DFT results

HISS gives Ag substituting for Co in L10 CoPt (P4/mmm) (1 in 16) an average DOS within approximately ±0.4 eV of the Fermi level of 0.302 states/eV per atom, a spin polarization P close to the Fermi level of -33.45 %, a net spin magnetic moment per cell of 38.84 μ_B and a largest on-site spin moment of 2.508 μ_B.
rev-vdW-DF2 predicts that FeCo4Al3 (P4/mmm) has an average DOS within approximately ±0.4 eV of the Fermi level of 0.539 states/eV per atom, a spin polarization P close to the Fermi level of -12.38 % and a largest on-site spin moment of 2.744 μ_B.
HSE06 gives NbCu2 (P63/mmc) an average DOS within approximately ±0.4 eV of the Fermi level of 0.838 states/eV per atom.
r2SCAN+D3(BJ)-ATM predicts that neutral In_i in LaAu3In4 (P4/mmm) (supercell size: 32 atoms) has an average DOS within approximately ±0.4 eV of the Fermi level of 0.342 states/eV per atom.
r2SCAN+SOC predicts that Zr_Ti in TiW7 (P-4m2) (1 of 4 replaced) has an average DOS within approximately ±0.4 eV of the Fermi level of 0.598 states/eV per atom.
PBEsol gives In substituting for Ti in MoSi2-type Ti2Pd (I4/mmm) (1 in 18) an average DOS within approximately ±0.4 eV of the Fermi level of 0.835 states/eV per atom.
optB88-vdW predicts that SrAg4In8 (C2/m) has an average DOS within approximately ±0.4 eV of the Fermi level of 0.337 states/eV per atom.
LDA predicts that Zn_Au (next to 7 In and 1 Sb) in Au3In4Sb2 (P3m1) (1 of 12 replaced) has an average DOS within approximately ±0.4 eV of the Fermi level of 0.360 states/eV per atom.
MVS gives Ni7Sn (Fm-3m) an average DOS within approximately ±0.4 eV of the Fermi level of 1.106 states/eV per atom, a spin polarization P close to the Fermi level of -70.76 % and a largest on-site spin moment of 0.845 μ_B.
MS-PBEl predicts that Sc6PtBi2 (P31m) has an average DOS within approximately ±0.4 eV of the Fermi level of 1.126 states/eV per atom.
AM05 gives neutral V_Te in AuAsTe (Pnma) (supercell size: 24 atoms) an average DOS within approximately ±0.4 eV of the Fermi level of 0.361 states/eV per atom.
r2SCAN predicts that Zn_Cu in Pd4Cu (I4/mmm) (1 of 5 replaced) has an average DOS within approximately ±0.4 eV of the Fermi level of 1.349 states/eV per atom.
PBEsol predicts that Hg_In in Ir3InB (R-3m) (1 of 7 replaced) has an average DOS within approximately ±0.4 eV of the Fermi level of 0.414 states/eV per atom.
r2SCAN predicts that Sc2CrC2 (C2/m) has an average DOS within approximately ±0.4 eV of the Fermi level of 0.565 states/eV per atom.
rev-vdW-DF2 gives Se_S (site 2 of 2) in ZrPt2S2Te4 (P3m1) (1 of 8 replaced) an average DOS within approximately ±0.4 eV of the Fermi level of 0.432 states/eV per atom.
HSE06 predicts that Mn2Fe4CoNiPd4 (Pmm2) has an average DOS within approximately ±0.4 eV of the Fermi level of 0.358 states/eV per atom, a spin polarization P close to the Fermi level of -45.15 % and a largest on-site spin moment of 4.072 μ_B.
WC gives MnPd5S (P4/mmm) an average DOS within approximately ±0.4 eV of the Fermi level of 0.463 states/eV per atom, a spin polarization P close to the Fermi level of 14.34 % and a largest on-site spin moment of 4.171 μ_B.
rev-vdW-DF2 gives Pb_Cr (14-fold site) in A15 Cr (1 of 32 replaced) an average DOS within approximately ±0.4 eV of the Fermi level of 0.926 states/eV per atom.
N12 predicts that Pd2Co3NiSn8 (P1) has an average DOS within approximately ±0.4 eV of the Fermi level of 0.608 states/eV per atom.
HSE06 gives Hg_Ag (site 2 of 3) in Ni2AgIn (P-6m2) (1 of 9 replaced) an average DOS within approximately ±0.4 eV of the Fermi level of 0.469 states/eV per atom.
LDA gives neutral C_i in Pd5AuIn6 (P2/m) (supercell size: 24 atoms) an average DOS within approximately ±0.4 eV of the Fermi level of 0.298 states/eV per atom.
LDA predicts that Y3IrCu2Al3 (P-62m) has an average DOS within approximately ±0.4 eV of the Fermi level of 0.835 states/eV per atom.
HSE06 predicts that neutral V_Nb in Nb2CSe2 (P-3m1) (supercell size: 35 atoms) has an average DOS within approximately ±0.4 eV of the Fermi level of 0.250 states/eV per atom.
r2SCAN predicts that a neutral Mo-on-Hf antisite (8-fold site) in Hf4MoPd3 (P4/mmm) (32-atom cell) has an average DOS within approximately ±0.4 eV of the Fermi level of 0.796 states/eV per atom.